Computed values

The (10-10) surface of GaAl2P3 (space group P31m) (5.8 Å film) was studied in HSE06, where its calculated band gap equals 1.96 eV.
Al8Cu4La (space group C2/m, monoclinic) was studied in mBEEF, where its density of states within about 0.4 eV of the Fermi level equals 0.280 states/eV per atom.